V_O defect in the interface region of a-Al<sub>2</sub>O<sub>3</sub> on a-InGaZn<sub>4</sub>O<sub>7</sub>, depth 2.2 Å in a-InGaZn<sub>4</sub>O<sub>7</sub> from interface 1, site with 4 Zn bonds, Fermi level at the a-InGaZn<sub>4</sub>O<sub>7</sub> valence-band maximum, referenced to O<sub>2</sub> molecules
functional: HSE06
remark: one site in one model; a lower structure may be missing; not checked against measurements
defect formation energy in charge state +2: 0.08 eV